Calculated properties

ordered HfSi0.5Ge0.5 (Pmn2_1) | SCAN (remark: doubtful: it includes the strain energy of another functional's geometry) | ΔE_mix vs. Pnma HfSi and Pnma HfGe: 11.14 meV/atom